DFT results

Calculations on tetragonal ordered LuTa₀.₅Nb₀.₅O₄ (I4̄) with BLYP (remark: doubtful: the cell and its end members may not have kept one structure) yield an energy of mixing from LuNbO4 and LuTaO4 in the I41/a structure of 0.137 meV/atom.